Q: What does LDA give for the (100) surface of SrReO3 in C2/m (12.3 Å film)?
A: The E<sub>vac</sub> − E<sub>CBM</sub> is 2.96 eV.

Task: estimate the HSEsol result for a sheet of TiP2O6F2 in P-3 (1 layer).
Answer: E<sub>vac</sub> − E<sub>CBM</sub> 4.74 eV

Q: What does rVV10 give for a sheet of InSbS3 in C2/m (2 layers)?
A: The E<sub>vac</sub> − E<sub>CBM</sub> is 4.96 eV.

Task: estimate the LDA result for the (010) surface plane of AuGaS<sub>2</sub> in Cc (t<sub>film</sub> = 16.8 Å).
Answer: E<sub>vac</sub> − E<sub>CBM</sub> 4.49 eV

Q: What does HISS give for the (100) surface plane of RaAg<sub>2</sub>SnSe<sub>4</sub> in I222 (t<sub>film</sub> = 10.5 Å) (remark: doubtful: the cells may differ in a second way, such as a distortion that only some of them made, so their differences needn't come from the stated change)?
A: The E<sub>vac</sub> − E<sub>CBM</sub> is 4.13 eV.

Q: What does PBEsol give for the (110) surface plane of Fr<sub>2</sub>Te<sub>3</sub> in Cmc2<sub>1</sub> (t<sub>film</sub> = 6.9 Å)?
A: The E<sub>vac</sub> − E<sub>CBM</sub> is 2.99 eV.

Task: estimate the r²SCAN+D3(BJ) result for a two-dimensional crystal of Ga<sub>2</sub>TeSe in P3m1 (3-layer) (remark: doubtful).
Answer: E<sub>vac</sub> − E<sub>CBM</sub> 3.67 eV

Q: What does rVV10 give for a two-dimensional crystal of Cr<sub>2</sub>Se<sub>2</sub>ClI in Pmm2 (1-layer-thick film) (remark: doubtful)?
A: The E<sub>vac</sub> − E<sub>CBM</sub> is 5.93 eV.

Task: estimate the HSE06 result for a film, in (100) orientation, of SrAl<sub>2</sub>Te<sub>4</sub> (slab thickness of about 12 Å, indexed in the ordered cell, Te atoms nearest the surface replaced with Se).
Answer: E<sub>vac</sub> − E<sub>CBM</sub> 3.21 eV

Task: estimate the r2SCAN result for the (11-20) surface plane of InGa<sub>2</sub>N<sub>2</sub>As in P3m1 (t<sub>film</sub> = 3.6 Å).
Answer: E<sub>vac</sub> − E<sub>CBM</sub> 3.45 eV

Task: estimate the mBEEF result for a two-dimensional crystal of Y<sub>2</sub>GeCl<sub>2</sub> in P-3m1 (2-layer).
Answer: E<sub>vac</sub> − E<sub>CBM</sub> 4.19 eV

Task: estimate the HSE06 result for a substitutional Sn impurity at the Ti site (Sn<sub>Ti</sub>) in a sheet of HfZrTi<sub>2</sub>S<sub>8</sub> (1 of 6 replaced).
Answer: E<sub>vac</sub> − E<sub>CBM</sub> 5.57 eV

Q: What does r2SCAN give for the (010) surface plane of double perovskite Ca<sub>2</sub>AlTaO<sub>6</sub> (t<sub>film</sub> = 5.4 Å)?
A: The E<sub>vac</sub> − E<sub>CBM</sub> is 1.38 eV.

Q: What does HSE12s give for the (100) surface plane of KHI<sub>2</sub> in I4/mcm (t<sub>film</sub> = 3.9 Å)?
A: The E<sub>vac</sub> − E<sub>CBM</sub> is 2.01 eV.

Q: What does rev-vdW-DF2 give for the (110) surface plane of Nowotny–Juza lithium zinc arsenide (t<sub>film</sub> = 8.3 Å)?
A: The E<sub>vac</sub> − E<sub>CBM</sub> is 3.38 eV.

Q: What does HSE06 give for the (100) surface of LiCaBi in Pnma (3.8 Å film)?
A: The E<sub>vac</sub> − E<sub>CBM</sub> is 1.88 eV.

Task: estimate the r2SCAN result for the (100) surface plane of Mg<sub>2</sub>La<sub>2</sub>Sb<sub>2</sub>N in I4/mmm (t<sub>film</sub> = 9.1 Å).
Answer: E<sub>vac</sub> − E<sub>CBM</sub> 3.29 eV

Q: What does HSE06 give for the (110) surface plane of PdTl<sub>2</sub>F<sub>6</sub> in Fm-3m (t<sub>film</sub> = 6.0 Å)?
A: The E<sub>vac</sub> − E<sub>CBM</sub> is 4.49 eV.

Q: What does PBEsol give for the (010) surface of CsAuS in Cmcm (8.4 Å film)?
A: The E<sub>vac</sub> − E<sub>CBM</sub> is 1.95 eV.

Task: estimate the HSE06 result for the (100) surface of MgZn4Se5 in I-4 (13.5 Å film).
Answer: E<sub>vac</sub> − E<sub>CBM</sub> 4.23 eV

Task: estimate the r²SCAN+D3(BJ) result for a two-dimensional crystal of Bi<sub>2</sub>PoSe<sub>2</sub> in R3m (2-layer) (remark: doubtful).
Answer: E<sub>vac</sub> − E<sub>CBM</sub> 5.80 eV

Q: What does r²SCAN+D4 give for a sheet of Sb4STe5 in Cm (2 layers) (remark: doubtful)?
A: The E<sub>vac</sub> − E<sub>CBM</sub> is 4.17 eV.

Task: estimate the PBEsol+D3(BJ) result for the (11-20) surface plane of Cd<sub>2</sub>ZnS<sub>2</sub>Te in P3m1 (t<sub>film</sub> = 10.4 Å).
Answer: E<sub>vac</sub> − E<sub>CBM</sub> 4.23 eV

Q: What does PBEsol give for the (100) surface of HfGeO4 in P-421m (6.9 Å film)?
A: The E<sub>vac</sub> − E<sub>CBM</sub> is 4.52 eV.

Task: estimate the r2SCAN result for the (010) surface plane of AuGaTe<sub>3</sub> in P-1 (t<sub>film</sub> = 12.8 Å).
Answer: E<sub>vac</sub> − E<sub>CBM</sub> 4.57 eV

Q: What does rSCAN give for a substitutional Bi impurity at the Ge site (Bi<sub>Ge</sub>) in a sheet of Ge<sub>2</sub>AlTaO<sub>6</sub> (1 of 6 replaced) (remark: doubtful)?
A: The E<sub>vac</sub> − E<sub>CBM</sub> is 3.00 eV.

Task: estimate the HSE12 result for the (001) surface plane of TlZnCl<sub>3</sub> in C2/m (t<sub>film</sub> = 9.7 Å).
Answer: E<sub>vac</sub> − E<sub>CBM</sub> 2.41 eV

Q: What does HSE06 give for the (010) surface plane of Ag<sub>2</sub>SnSe<sub>3</sub> in Cmc2<sub>1</sub> (t<sub>film</sub> = 11.0 Å)?
A: The E<sub>vac</sub> − E<sub>CBM</sub> is 4.57 eV.

Q: What does r²SCAN+rVV10 give for the (010) surface of InGaS2 in P21/m (5.5 Å film)?
A: The E<sub>vac</sub> − E<sub>CBM</sub> is 3.53 eV.

Task: estimate the r2SCAN result for the (100) surface of BeCdSe2 in Pmn21 (7.8 Å film).
Answer: E<sub>vac</sub> − E<sub>CBM</sub> 3.57 eV

Q: What does HSEsol give for a two-dimensional crystal of CuP<sub>2</sub>BiSe<sub>6</sub> in R-3 (2-layer)?
A: The E<sub>vac</sub> − E<sub>CBM</sub> is 3.88 eV.

Q: What does HSE06 give for a neutral vacant S site (Vac<sub>S</sub>) (site 3 of 3) in a sheet of WMoS<sub>3</sub>Se (36-atom supercell) (remark: doubtful)?
A: The E<sub>vac</sub> − E<sub>CBM</sub> is 4.52 eV.